When CsRbAu2Te2Se4 [C2] is calculated with PBEsol (remark: doubtful), the mean high-frequency relative permittivity is 10.31 and the n_∞ (orientational average) is 3.212.
When AgCuSc2S4 [I-42m] is calculated with SOGGA11, the mean high-frequency relative permittivity is 7.704 and the n_∞ (orientational average) is 2.776.
When SrMgNBr [R-3m] is calculated with r²SCAN+D3(BJ), the mean high-frequency relative permittivity is 4.820, the n_∞ (orientational average) is 2.196 and the optical anisotropy Δn (n_e − n_o) is -0.031.
We ran PBEsol on Ba3SiSeS3O [R3m] and found that its mean high-frequency relative permittivity is 4.872, its n_∞ (orientational average) is 2.207 and its optical anisotropy Δn (n_e − n_o) is -0.181.
We ran r²SCAN on BeZn2STe2 [Imm2] and found that its mean high-frequency relative permittivity is 6.909 and its n_∞ (orientational average) is 2.628.
We ran PBEsol on Al2Se5 [I4/m] and found that its mean high-frequency relative permittivity is 10.21 and its n_∞ (orientational average) is 3.195.
When TlInTi2O7 [C2] is calculated with LDA, the mean high-frequency relative permittivity is 5.048 and the n_∞ (orientational average) is 2.247.
We ran r²SCAN on BaPb3S4 [Cmmm] (+1.6% uniaxial strain along [010], other dimensions held) (remark: doubtful) and found that its mean high-frequency relative permittivity is 9.737 and its n_∞ (orientational average) is 3.120.
We ran PBEsol on Cs3WO3F3 [R3] and found that its mean high-frequency relative permittivity is 2.770, its n_∞ (orientational average) is 1.664 and its optical anisotropy Δn (n_e − n_o) is -0.063.
We ran r²SCAN on BaSiCl4F2 [I4/mmm] and found that its mean high-frequency relative permittivity is 2.285, its n_∞ (orientational average) is 1.512 and its optical anisotropy Δn (n_e − n_o) is -0.148.
When Ca4Cl5F3 [Pm] is calculated with r²SCAN+D3(BJ)-ATM, the mean high-frequency relative permittivity is 2.843 and the n_∞ (orientational average) is 1.686.
We ran PBEsol on GaAl4As4Sb [I-4m2] (remark: doubtful) and found that its mean high-frequency relative permittivity is 11.09, its lattice thermal conductivity (κ_xx + κ_yy + κ_zz)/3 at 300 K is 27.14 W/(m K), its lattice contribution to the thermal conductivity normal to the c axis at 300 K is 31.54 W/(m K), its orientation-averaged phonon thermal conductivity at 300 K for isotopically pure material is 27.43 W/(m K) and its n_∞ (orientational average) is 3.330.
We ran r²SCAN on ScAsO3 [R3m] and found that its mean high-frequency relative permittivity is 3.747, its n_∞ (orientational average) is 1.936 and its optical anisotropy Δn (n_e − n_o) is -0.127.
When MgCd3TeS2Se [Pm] is calculated with PBEsol (remark: doubtful), the mean high-frequency relative permittivity is 6.534 and the n_∞ (orientational average) is 2.556.
We ran PBEsol on CsScGeBr6 [P312] (at p = 1 GPa) and found that its mean high-frequency relative permittivity is 3.915 and its n_∞ (orientational average) is 1.979.
We ran PBEsol on AlSiP [Cm] (remark: doubtful) and found that its mean high-frequency relative permittivity is 10.19 and its n_∞ (orientational average) is 3.192.
We ran LDA on Mg3Te2S [Cc] (at p = 1.5 GPa) and found that its mean high-frequency relative permittivity is 5.316 and its n_∞ (orientational average) is 2.306.
When Na3LiCl2I2 [C2] is calculated with PBEsol, the mean high-frequency relative permittivity is 2.620 and the n_∞ (orientational average) is 1.619.
We ran PBEsol on Al3GaP2As2 [Amm2] (+1.6% uniaxial strain along [100]) (remark: doubtful) and found that its mean high-frequency relative permittivity is 9.679 and its n_∞ (orientational average) is 3.111.
We ran PBEsol on Ba2Ag5LaSe5S [Cm] (-0.5% (010) biaxial strain) (remark: doubtful) and found that its mean high-frequency relative permittivity is 8.562 and its n_∞ (orientational average) is 2.926.
We ran LDA on Cs2CaICl3 [Immm] and found that its mean high-frequency relative permittivity is 2.716 and its n_∞ (orientational average) is 1.648.
When RbIn2TlSe4 [P-6m2] (+2% (10-10) biaxial strain) is calculated with PBEsol (remark: doubtful), the mean high-frequency relative permittivity is 9.263 and the n_∞ (orientational average) is 3.044.
We ran r²SCAN on SrCa2Te3 [Immm] and found that its mean high-frequency relative permittivity is 5.691 and its n_∞ (orientational average) is 2.386.
When Cs2SrGe2Se2S2 [C2/m] is calculated with PBEsol (remark: doubtful), the mean high-frequency relative permittivity is 7.043 and the n_∞ (orientational average) is 2.654.
We ran PBEsol on CdInGaSe2Te2 [C2] (-2.4% uniaxial strain along [001]) (remark: doubtful) and found that its mean high-frequency relative permittivity is 9.185 and its n_∞ (orientational average) is 3.031.
We ran r²SCAN+D3(BJ)-ATM on BeCdZn2Te4 [R3m] and found that its mean high-frequency relative permittivity is 7.549 and its n_∞ (orientational average) is 2.748.
When BaSrMgB2S6 [Cm] (+2% biaxial strain in the (100) plane) is calculated with r²SCAN+D3(BJ)-ATM, the mean high-frequency relative permittivity is 4.614 and the n_∞ (orientational average) is 2.148.
We ran r²SCAN+D3(BJ) on CdGaAlSTe2Se [P1] and found that its mean high-frequency relative permittivity is 6.629 and its n_∞ (orientational average) is 2.575.
When BaAg2HfSe3S [P1] is calculated with r²SCAN, the mean high-frequency relative permittivity is 6.328 and the n_∞ (orientational average) is 2.516.
When FrTl2NbS4 [I-42m] is calculated with r²SCAN+D3(BJ)-ATM, the mean high-frequency relative permittivity is 5.035, the n_∞ (orientational average) is 2.244 and the optical anisotropy Δn (n_e − n_o) is -0.326.
When Rb3TaSe2Po2 [Fmm2] is calculated with PBEsol, the mean high-frequency relative permittivity is 4.865 and the n_∞ (orientational average) is 2.206.
When Zn2Si2SbAs3 [C2] is calculated with r²SCAN (remark: doubtful), the mean high-frequency relative permittivity is 12.07 and the n_∞ (orientational average) is 3.475.